According to harmonic transition-state theory on RPBE//rev-vdW-DF2, HCO* → CH* + O* on the Al-terminated Ni₂Al₃(10-11) surface has a log10 of the forward rate constant in s⁻¹ (200 °C) of 6.3, a log10 of the forward rate constant in s⁻¹ (300 °C) of 7.6, a log10 of the forward rate constant in s⁻¹ (400 °C) of 8.5 and a log10 of the backward rate constant in s⁻¹ (300 °C, per site at unit coverages) of -10.7.
At the harmonic transition-state theory on optB88-vdW//rev-vdW-DF2 level, CH₃C(O)CHCCCH(a) → CH₂C(O)CHCCCH(a) + H(a) on the Rh(100) facet (remark: the same calculation in rev-vdW-DF2 missed its lab check on barriers) shows a log10 of the forward rate constant in s⁻¹ (200 °C) of 8.4, a log10 of the forward rate constant in s⁻¹ (300 °C) of 9.1, a log10 of the forward rate constant in s⁻¹ (400 °C) of 9.6 and a log10 of the backward rate constant in s⁻¹ (300 °C, per site at unit coverages) of 7.4.
At the harmonic transition-state theory on rev-vdW-DF2 level, N₂O* → N₂* + O* on Ru(0001) precovered with 2.0 CH₂CHCHCH₂/nm² (1.02 nm² cell) (remark: this method missed its lab check on clean surfaces' barriers) shows a log10 of the forward rate constant in s⁻¹ (200 °C) of 11.7, a log10 of the forward rate constant in s⁻¹ (300 °C) of 12.0, a log10 of the forward rate constant in s⁻¹ (400 °C) of 12.2, a log10 of the backward rate constant in s⁻¹ (300 °C, per site at unit coverages) of -12.0 and a log10 of the reaction probability per collision from the gas (300 °C, if the layer doesn't block it) of 0.0.
According to harmonic transition-state theory on RPBE//rev-vdW-DF2, Ir(acac)3* + O* → Ir(CH₃C(O)CHC(CH₂)O)(acac)2* + OH* on Ir(100) (acac: acetylacetonate) (remark: the barrier may be too low, as DFT didn't follow the whole path) has a log10 of the forward rate constant in s⁻¹ (200 °C, per site at unit coverages) of 3.9, a log10 of the forward rate constant in s⁻¹ (300 °C, per site at unit coverages) of 5.4, a log10 of the forward rate constant in s⁻¹ (400 °C, per site at unit coverages) of 6.4 and a log10 of the backward rate constant in s⁻¹ (300 °C, per site at unit coverages) of 4.0.
At the harmonic transition-state theory on rev-vdW-DF2 level, CH₃CH(CH₃)OH* → CH₃C(CH₃)OH* + H* on Mo(110) precovered with 10.7 CO/nm² (1.12 nm² cell) (remark: this method missed its lab check on clean surfaces' barriers; the barrier may be too high, as the path starts above the reactants' lowest state; the layer rearranges into a higher form than its reference, and a lower one may exist; the barrier may be too low, as DFT didn't follow the whole path; may be too fast, as any rise to the separated fragments isn't counted) shows a log10 of the forward rate constant in s⁻¹ (200 °C) of -3.0, a log10 of the forward rate constant in s⁻¹ (300 °C) of -0.6, a log10 of the forward rate constant in s⁻¹ (400 °C) of 1.0 and a log10 of the reaction probability per collision from the gas (300 °C, if the layer doesn't block it) of -14.5.
According to harmonic transition-state theory on optB88-vdW//rev-vdW-DF2, the reaction Hf(N(CH3)2)3(NH)* → Hf(N(CH3)2)3N* + H* on Hf/N-terminated HfN(100) (remark: the same calculation in rev-vdW-DF2 missed its lab check on barriers) has a log10 of the forward rate constant in s⁻¹ (200 °C) of -3.3, a log10 of the forward rate constant in s⁻¹ (300 °C) of -0.5, a log10 of the forward rate constant in s⁻¹ (400 °C) of 1.4 and a log10 of the backward rate constant in s⁻¹ (300 °C, per site at unit coverages) of -0.5.
At the harmonic transition-state theory on r²SCAN+rVV10//rev-vdW-DF2 level, WF₆* dissociation to WF₅* + F* over F-precovered (14.5 nm⁻²), Si-terminated tetragonal WSi₂(112) (1.24 nm² cell) (remark: the same calculation in rev-vdW-DF2 missed its lab check on clean surfaces' barriers; the surface itself rearranges; the layer rearranges into a lower form than its reference; the barrier may be too high, as the path starts above the reactants' lowest state; counts from the reactant's rearranged layer; the top may be too high, as its layer is in a higher form than the reactant's; may include a further rebuilding of the surface; no saddle, and the path may rise further; may be too fast, as any rise to the separated fragments isn't counted) shows a log10 of the forward rate constant in s⁻¹ (200 °C) of -0.6, a log10 of the forward rate constant in s⁻¹ (300 °C) of 1.9 and a log10 of the forward rate constant in s⁻¹ (400 °C) of 3.6.
At the harmonic transition-state theory on rev-vdW-DF2 level, the elementary step Ru(cyclo[C(CH₂CH₂)CHCHCHCH])* → Ru* + cyclo[C(CH₂CH₂)CHCHCHCH]* over RuAl(110) with mixed Al/Ru termination (remark: this method missed its lab check on barriers; the saddle has no imaginary mode on a rigid slab; a much lower path may exist; DFT didn't follow the whole path) shows a log10 of the forward rate constant in s⁻¹ (200 °C) of -2.3, a log10 of the forward rate constant in s⁻¹ (300 °C) of 0.4, a log10 of the forward rate constant in s⁻¹ (400 °C) of 2.4 and a log10 of the backward rate constant in s⁻¹ (300 °C, per site at unit coverages) of 6.0.
According to harmonic transition-state theory on optB88-vdW//rev-vdW-DF2, the reaction Al(N(CH3)2)(dmap)* → Al(dmap)* + N(CH3)2* on Al/Cu-terminated η2-CuAl(001) (axes b < c < a) (dmap: 1-dimethylamino-2-propoxide) (remark: the same calculation in rev-vdW-DF2 missed its lab check on barriers) has a log10 of the forward rate constant in s⁻¹ (200 °C) of 1.6, a log10 of the forward rate constant in s⁻¹ (300 °C) of 3.8, a log10 of the forward rate constant in s⁻¹ (400 °C) of 5.3 and a log10 of the backward rate constant in s⁻¹ (300 °C, per site at unit coverages) of 6.5.
At the harmonic transition-state theory on optB88-vdW//rev-vdW-DF2 level, the reaction Cu(P(CH3)3)(Cp)* → Cu(P(CH3)3)* + (Cp)* on Al-terminated θ-CuAl2(001) precovered with 3.3 (Cp) per nm² (1.83 nm² cell) (remark: the same calculation in rev-vdW-DF2 missed its lab check on clean surfaces' barriers; the barrier may be far too high, as the path may not begin at the reactant's lowest pose; the surface itself rearranges; the layer rearranges into a higher form than its reference, and a lower one may exist; the search may have missed a lower arrangement of the layer; may be too fast, as any rise to the separated fragments isn't counted) shows a log10 of the forward rate constant in s⁻¹ (200 °C) of 6.9, a log10 of the forward rate constant in s⁻¹ (300 °C) of 7.6 and a log10 of the forward rate constant in s⁻¹ (400 °C) of 8.0.
According to harmonic transition-state theory on RPBE//rev-vdW-DF2, the reaction CoCp(CO)2* → CoCp(CO)* + CO* on Co/Si-terminated CoSi2(110) (remark: it probably has a faster way to split) has a log10 of the forward rate constant in s⁻¹ (200 °C) of 8.3, a log10 of the forward rate constant in s⁻¹ (300 °C) of 9.2, a log10 of the forward rate constant in s⁻¹ (400 °C) of 9.7, a log10 of the backward rate constant in s⁻¹ (300 °C, per site at unit coverages) of -3.8 and a log10 of the reaction probability per collision from the gas (300 °C) of -6.8.
At the harmonic transition-state theory on rev-vdW-DF2 level, CH₃F(a) → CH₃(a) + F(a) on the Pt(111) facet (remark: this method missed its lab check on barriers) shows a log10 of the forward rate constant in s⁻¹ (200 °C) of -5.7, a log10 of the forward rate constant in s⁻¹ (300 °C) of -2.6, a log10 of the forward rate constant in s⁻¹ (400 °C) of -0.4, a log10 of the backward rate constant in s⁻¹ (300 °C, per site at unit coverages) of -1.6 and a log10 of the reaction probability per collision from the gas (300 °C) of -15.1.
According to harmonic transition-state theory on optB88-vdW//rev-vdW-DF2, bond scission in Si₃H₈* yielding SiH₃SiH₂SiH₂* + H* on Si-terminated NbSi₂(10-12) after adsorption of an additional 13.7 Si atoms nm⁻² (1.53 nm² cell) (remark: the same calculation in rev-vdW-DF2 missed its lab check on clean surfaces' barriers; the layer has a lower arrangement that the search missed) has a log10 of the forward rate constant in s⁻¹ (200 °C) of 4.2, a log10 of the forward rate constant in s⁻¹ (300 °C) of 5.5, a log10 of the forward rate constant in s⁻¹ (400 °C) of 6.4, a log10 of the backward rate constant in s⁻¹ (300 °C, per site at unit coverages) of -2.0 and a log10 of the reaction probability per collision from the gas (300 °C) of -4.9.
At the harmonic transition-state theory on optB88-vdW//rev-vdW-DF2 level, the reaction AlF2I* → AlF2* + I* on Al-terminated D023-ZrAl3(110) (remark: the same calculation in rev-vdW-DF2 missed its lab check on barriers) shows a log10 of the forward rate constant in s⁻¹ (200 °C) of 11.8, a log10 of the forward rate constant in s⁻¹ (300 °C) of 11.9, a log10 of the forward rate constant in s⁻¹ (400 °C) of 12.1, a log10 of the backward rate constant in s⁻¹ (300 °C, per site at unit coverages) of 11.4 and a log10 of the reaction probability per collision from the gas (300 °C) of 0.0.
At the harmonic transition-state theory on rev-vdW-DF2 level, the reaction Ti(N(CH3)2)3(Cp)* → Ti(N(CH3)2)3* + (Cp)* on Si/Ti-terminated C54-TiSi2(131) (axes a < b < c) (remark: this method missed its lab check on barriers; an adsorbate's ring lies on the surface, and has nearly left its metal) shows a log10 of the forward rate constant in s⁻¹ (200 °C) of 10.9, a log10 of the forward rate constant in s⁻¹ (300 °C) of 11.1 and a log10 of the forward rate constant in s⁻¹ (400 °C) of 11.3.
According to harmonic transition-state theory on optB88-vdW//rev-vdW-DF2, the reaction Al(C2H5)(Cp)* → Al(Cp)* + C2H5* on Al-terminated NiAl(100) (remark: the same calculation in rev-vdW-DF2 missed its lab check on barriers; an adsorbate's ring lies on the surface, and has nearly left its metal) has a log10 of the forward rate constant in s⁻¹ (200 °C) of 4.9, a log10 of the forward rate constant in s⁻¹ (300 °C) of 6.2, a log10 of the forward rate constant in s⁻¹ (400 °C) of 7.1 and a log10 of the backward rate constant in s⁻¹ (300 °C, per site at unit coverages) of 3.1.
According to harmonic transition-state theory on RPBE//rev-vdW-DF2, the reaction Si3H8* → SiH3SiHSiH3* + H* on Si-terminated Mo3Si(110) precovered with 7.4 Br per nm² (1.35 nm² cell) (remark: it may split as it lands; the saddle has no imaginary mode on a rigid slab; the reactant is unbound in this method, so this means little) has a log10 of the forward rate constant in s⁻¹ (200 °C) of -14.0, a log10 of the forward rate constant in s⁻¹ (300 °C) of -9.9 and a log10 of the forward rate constant in s⁻¹ (400 °C) of -7.0.